At the HSE level, Tl2Ba2Pb2Mg3Ge4S16 (space group I-42d) shows a net magnetic moment μ of 0.0 Bohr magnetons per atom.

At the r²SCAN+U level, NiMnO2F2 (space group P2/c) shows a net magnetic moment μ of 0.0 Bohr magnetons per atom.